Simulation summary

monoclinic hafnium oxide, Ru$_\text{i}$ defect, total magnetization (μB): 0 for q = 0, 1 for q = -1, metastable minimum for q = -1 by HSE (remark: one charge is never the lowest (negative U); from an extrapolated curve; such values missed their lab check) -> relaxation energy (charge -1, from the geometry of charge 0) 0.52 eV, Huang Rhys factor (charge -1, from the geometry of charge 0) 14